| Crystal | Symmetry | System | Method | Volume [Å³ per atom] |
|---|---|---|---|---|
| Mo3O | P-31c, no. 163 | at a pressure of 4.5 GPa | PBEsol | 12.9 |